Computed values

- TaWS3Te (space group P3m1): rVV10 near-Fermi-level density of states (DOS, window half-width ≈ 0.2 eV) 0.476 states/eV per atom
- La3Zn2Ga (space group P4/mmm), +1.5% biaxial strain in the (100) plane: DFT-r2SCAN c 11.61 Å, ρ 6.335 g/cc, average nearest-neighbor distance 3.255 Å, shortest La nearest-neighbour distance 3.240 Å, distance from lanthanum to the furthest atom in its first coordination sphere 3.310 Å, strain along the (100) plane normal -1.673 %
- RbRhF6 (space group R-3m): DFT (LDA) theoretical E_gap 0.00 eV
- NiCuTe (space group F-43m), ε_biax = -3% in the (001) plane: DFT (LDA) lowest zone-centre optic mode frequency (negative when imaginary) 108.8 1/cm
- AgGaGeS4 (space group I-4): DFT-HSE06 theoretical E_gap 3.07 eV; vs experimental value: AgGaGeS4 (Fdd2): band gap 2.8 eV
- Hf4IrAu (space group P4/mmm), uniaxial [001] strain of +2%: DFT-r2SCAN mean atomic volume 19.6 Å³ per atom
- Ta2VC3 (space group P4/mmm): PET-OMat-S (machine-learned potential) lowest zone-centre optic mode frequency (negative when imaginary) 79.90 1/cm
- molybdenum diphosphide (space group C2/m), ε_biax = +1.5% in the (001) plane: TASK near-Fermi-level density of states (DOS, window half-width ≈ 0.2 eV) 0.242 states/eV per atom